When ScBiO4 (C2/c, #15) is calculated with DFT-HSE06, the cell parameter a is 7.058 angstrom, the cell length b is 10.91 angstrom, the unit-cell parameter c is 5.060 angstrom, the density is 7.364 g/cm^3, the average nearest-neighbor distance ⟨dNN⟩ is 2.057 angstrom and the β (conventional cell) is 132.6 °.